First-principles data

(110)-oriented Ru2 Ta1 V1 surface in P4/mmm, 6.2 Å thick layer by PBE (remark: doubtful: it includes the strain energy of another functional's geometry) → specific surface energy 2.56 J m⁻²